Simulation summary

We ran rSCAN on KAlGeO₄ (P31c, #159) and found that its volume is 15.4 Å³/atom.